Simulation summary

Q: What does PBE give for Ba2TiNbO6 in P4/mmm (+1% biaxial strain in the (001) plane)?
A: The density of states within about 0.2 eV of the Fermi energy is 0.221 states/eV per atom, the strain energy per atom is 2.608 meV atom⁻¹ and the average in-plane normal stress (+ tensile, − compressive) is 3.206 GPa.

Task: estimate the PBEsol result for SnSi3C2Ge2 in Amm2 (at p = 3 GPa).
Answer: density of states within about 0.2 eV of the Fermi energy 0.210 states/eV per atom

Q: What does PBEsol give for WN in P63/mmc ((0001)-plane biaxial strain: +1.5%)?
A: The density of states within about 0.2 eV of the Fermi energy is 0.319 states/eV per atom, the strain energy per atom is 10.84 meV atom⁻¹ and the average in-plane normal stress (+ tensile, − compressive) is 11.40 GPa.

Q: What does PBEsol give for MgIn3 in Pm-3m?
A: The density of states within about 0.2 eV of the Fermi energy is 0.387 states/eV per atom and the ⟨vF⟩ is 12.92 10⁵ m/s.

Q: What does r2SCAN+rVV10 give for W?
A: The density of states within about 0.2 eV of the Fermi energy is 0.386 states/eV per atom, the ⟨vF⟩ is 8.620 10⁵ m/s, the isotropic shear modulus μ (Hill approximation) is 162.5 GPa, the E_VRH is 419.6 GPa, the elastic stiffness c11 is 579.3 GPa and the elastic stiffness c12 is 213.0 GPa.
In the lab, W (Im-3m) shows a shear modulus of 161 GPa (approximate value), a Young's modulus of 400 GPa (bcc), a C11 of 523.3 GPa (single crystal, 298 K) and a C12 of 199 GPa (single crystal, 298 K).

Task: estimate the PBEsol result for PtCo3Si4 in Amm2.
Answer: density of states within about 0.2 eV of the Fermi energy 0.598 states/eV per atom, DOS spin polarization near EF -30.15 % and maximum spin magnetic moment on a single atom 0.435 Bohr magnetons

Q: What does SCAN give for HfTa in P4/mmm?
A: The density of states within about 0.2 eV of the Fermi energy is 1.294 states/eV per atom.

Q: What does LDA give for SnGe6C in P3m1 (uniaxially strained by +1% along [0001])?
A: The density of states within about 0.2 eV of the Fermi energy is 0.049 states/eV per atom, the strain energy per atom is 1.164 meV atom⁻¹ and the axial stress under uniaxial loading (tensile positive) is 1.806 GPa.

Task: estimate the r2SCAN result for ZrPt3Si3Ge in Pm (at p = 8 GPa).
Answer: density of states within about 0.2 eV of the Fermi energy 0.372 states/eV per atom

Task: estimate the r2SCAN result for a sheet of LaI2 (+0.8% biaxial strain in its plane).
Answer: density of states within about 0.2 eV of the Fermi energy 0.390 states/eV per atom, strain energy per atom 1.550 meV atom⁻¹ and average in-plane stress σ2D (+ tensile, − compressive) 0.522 N/m

Task: estimate the PBEsol result for Sr2Cu3O5 in Immm (-3% biaxial strain in the (100) plane, other dimensions held).
Answer: density of states within about 0.2 eV of the Fermi energy 0.396 states/eV per atom, strain energy per atom 29.17 meV atom⁻¹ and average in-plane normal stress (+ tensile, − compressive) -13.43 GPa

Task: estimate the rev-vdW-DF2 result for FeSe in P63mc.
Answer: density of states within about 0.2 eV of the Fermi energy 0.796 states/eV per atom, ⟨vF⟩ 2.613 10⁵ m/s, DOS spin polarization near EF -24.59 % and maximum spin magnetic moment on a single atom 1.308 Bohr magnetons

Task: estimate the LDA result for a two-dimensional (2D) nanosheet of Sn3WS4Se4 (lattice parameters set to Mo3WS4Se4 values).
Answer: density of states within about 0.2 eV of the Fermi energy 0.530 states/eV per atom

Task: estimate the AM05 result for InSn in C222.
Answer: density of states within about 0.2 eV of the Fermi energy 0.500 states/eV per atom

Q: What does AM05 give for Y4Pd4AlBi in P4/m?
A: The density of states within about 0.2 eV of the Fermi energy is 0.572 states/eV per atom.

Q: What does PBE give for AgIn2 in R3m (at p = 1.5 GPa)?
A: The density of states within about 0.2 eV of the Fermi energy is 0.389 states/eV per atom.

Task: estimate the WC+SOC result for CoPtSi4 in P4/mmm (lattice parameters set to CoNiSi4 values).
Answer: density of states within about 0.2 eV of the Fermi energy 0.178 states/eV per atom

Q: What does revPBE give for TiCu in P-6m2 (at p = 2.5 GPa)?
A: The density of states within about 0.2 eV of the Fermi energy is 1.218 states/eV per atom and the ⟨vF⟩ is 2.652 10⁵ m/s.

Task: estimate the PBEsol result for Nb2Se5 in I4/mmm (at 2 GPa).
Answer: density of states within about 0.2 eV of the Fermi energy 0.503 states/eV per atom

Task: estimate the PBE result for L12 Ni3Fe (uniaxially strained by +0.5% along [001]).
Answer: density of states within about 0.2 eV of the Fermi energy 0.723 states/eV per atom, DOS spin polarization near EF -57.61 % and maximum spin magnetic moment on a single atom 2.817 Bohr magnetons
Experiment gives unstrained Ni3Fe (Cu3Au type, Pm-3m) an ordered moment of 2.99 μB (for Fe, ordered state).

Q: What does r2SCAN give for hexagonal close-packed Re?
A: The density of states within about 0.2 eV of the Fermi energy is 0.800 states/eV per atom and the ⟨vF⟩ is 5.722 10⁵ m/s.

Task: estimate the PBEsol result for La6PbSn in P4/mmm.
Answer: density of states within about 0.2 eV of the Fermi energy 1.395 states/eV per atom

Task: estimate the LDA+SOC result for ZrN in P63/mmc (uniaxially strained by +1% along [0001]).
Answer: density of states within about 0.2 eV of the Fermi energy 0.406 states/eV per atom and ⟨vF⟩ 4.477 10⁵ m/s

Q: What does PBEsol give for MoW2NbC4 in Pmm2 (lattice parameters set to CrW2NbC4 values)?
A: The density of states within about 0.2 eV of the Fermi energy is 0.343 states/eV per atom.